Computed values

Q: What does DFT-PBEsol give for Li₂Ag₃In₃ [Cm] (biaxial ε∥ = +3%, (001) plane) (remark: doubtful: the k-mesh, or the interpolation on it, may be too coarse)?
A: The density of states within about 0.2 eV of the Fermi level is 0.322 states/eV per atom.

Q: What does DFT (LDA) give for Sc₂YN₃ [I4/mmm]?
A: The density of states within about 0.2 eV of the Fermi level is 0.028 states/eV per atom.